Computed values

Crystal  System  Method  Remark  Result
interstitial H near the interface of amorphous La2O3 on amorphous SiO2  4.2 Å into the amorphous SiO2 from interface 1, bonded to 1 O at charge +1, bonded to 1 Si at charge -1  HISS  one site in one model; not converged with the cell's size; its depth differs with its charge; the same calculation in HSE06 missed its lab check  transition level above valence band of amorphous La2O3 (+1/-1) 3.69 eV
H interstitial near the amorphous La2O3/amorphous HfO2 interface  2.6 Å into the amorphous HfO2 from interface 1, bonded to 1 O at charge +1, bonded to 1 Hf + 2 La at charge -1  HSE06  one site in one model; a metastable level; the H stays a proton, with its electrons on the stack's own atoms; a charge may be bound only by the small cell; its depth differs with its charge; this method missed its lab check  transition level above valence band of amorphous La2O3 (0/-1) 1.54 eV; transition level below conduction band of amorphous La2O3 (0/-1) 3.18 eV; transition level above valence band of amorphous HfO2 (0/-1) 2.22 eV; transition level below conduction band of amorphous HfO2 (0/-1) 3.34 eV